Simulation summary

Compound, Method, Remark, Bond dissociation energy at 0 K [eV]
gas-phase dissociation AsH(OMe) → AsH + OCH3, CCSD(T)//ωB97X-D3(BJ), not checked against measurements, 2.79